{"compound": "GeS", "system": "freestanding sheet", "method": "PW91", "electron affinity χ [eV]": 3.40}